DFT results

We ran r2SCAN+rVV10 on isolated V atom on a suspended pristine GaSe monolayer (at the site of strongest binding) and found that its out-of-plane distance from the centre plane of the sheet is 0.00 Å, its Bader charge on the V atom is 0.68 e, its Hirshfeld atomic spin moment, V is 2.98 Bohr magnetons, its total spin moment of the cell is 5 Bohr magnetons, its shortest V–Se distance d_min is 2.52 Å and its shortest V–Ga distance d_min is 2.60 Å.
We ran r2SCAN+rVV10 on one V adatom on free-standing monolayer h-BN with a four-atom hole (one N and its three neighbours) whose 6 rim atoms are replaced by O (at the saddle point for penetration through the sheet) and found that its out-of-plane distance from the centre plane of the sheet is 0.39 Å, its Bader charge on the V atom is 0.63 e, its Hirshfeld atomic spin moment, V is 3.40 Bohr magnetons, its total spin moment of the cell is 3 Bohr magnetons, its shortest V–O distance d_min is 2.21 Å and its energy required to deform the sheet is 0.17 eV.